Task: estimate the r2SCAN+rVV10 result for CdCu2S2 [P-3m1].
Answer: volume 16.4 Å³ per atom

Task: estimate the r2SCAN result for the dilute limit of Al doping in TaTiC2 [P4/mmm].
Answer: heat of solution of Al on C's site 4.43 eV, heat of solution of Al on C's site at saturation 4.74 eV and change of volume by one atom of Al on C's site 11.1 Å³